DFT results

With MS1, we obtain for Gd12AsO17 in P31m a largest spin moment on one atom of 6.828 μB.